According to PET-MAD-S 1.6 (machine-learned potential), Pd6SnPb (Fm-3m) (periodic 1/1 multilayer) has a ΔE_f of -0.4 eV atom⁻¹.
At the r2SCAN meta-GGA level, TaNb2SiGe (Cmmm) (2 + 2 superlattice) shows a mass density of 9.596 g/cm^3, an average nearest-neighbor distance of 2.563 Å, a lattice parameter a of 9.566 Å, a b of 9.592 Å, a cell length c of 3.527 Å and an average distance d_avg from Si to the 9 nearest atoms of 2.615 Å.
At the HSE06+D3 level, ordered Ba0.5Sr0.5At2 (P-3m1) (periodic 1/1 multilayer) shows a mass density of 5.564 g/cm^3, an average nearest-neighbor distance of 3.460 Å, a lattice parameter a of 5.005 Å, a cell length c of 14.65 Å, an average distance d_avg from Sr to the 6 nearest atoms of 3.410 Å and an average distance d_avg from Ba to the 6 nearest atoms of 3.510 Å.
According to r2SCAN meta-GGA, Ba2Sr2Pt2AuZn (P3m1) (periodic 4/4 multilayer) has a mass density of 6.191 g/cm^3, an average nearest-neighbor distance of 2.977 Å, a lattice parameter a of 4.595 Å, a cell length c of 32.34 Å, an average distance d_avg from Ba to the 6 nearest atoms of 3.350 Å and an average distance d_avg from Sr to the 6 nearest atoms of 3.255 Å.
According to AM05, IrPb2 (Fm-3m) has a reflectance (589 nm) of 71.20 %, a refractive index n (λ = 589 nm) of 2.252, a k (589 nm) of 4.550, a refractive index n (λ = 193 nm) of 1.201 and a k (193 nm) of 2.061.
At the GGA-PBEsol level, CdHgTe2 (P3m1) (3 + 3 superlattice) shows a Hill-averaged shear modulus G_H of 13.41 GPa, a Young's modulus E in the Hill approximation of 36.31 GPa, a ν (Hill average) of 0.354, a longitudinal wave velocity of the polycrystalline aggregate of 2.941 km s⁻¹, a polycrystalline transverse sound velocity of 1.400 km s⁻¹ and a Θ_D (elastic) of 144.1 K.
According to r2SCAN meta-GGA, AlGaN2 (P3m1) (3 + 3 superlattice) has a CBM effective mass of 0.27 m0.
According to mBEEF, Sc4Ir2CoNi (R-3m) (periodic 1/1 multilayer) has an electronic DOS in a window of about ±0.4 eV centered on the Fermi energy of 0.515 states/eV per atom.
According to WC, ordered Y3Ru2Zn0.5Cd0.5 (P4/mmm) (periodic 2/2 multilayer) (remark: doubtful: it includes the strain energy of another functional's geometry) has a ΔE_f of -0.4 eV atom⁻¹.
At the GGA-PBEsol level, Mg2SiAl2 (P2/m) shows an electronic DOS in a window of about ±0.4 eV centered on the Fermi energy of 0.392 states/eV per atom and a highest phonon frequency at q = 0 for the cell used in the calculation of 355.7 1/cm.
According to MACE-MPA-0 (machine-learned potential), V6MoFe (Pm-3) has an average volume per atom of 13 Å³/atom.
According to MACE-MPA-0 (machine-learned potential), LaGaTe2 (Pmn21) has a ΔE_f of -1.1 eV atom⁻¹.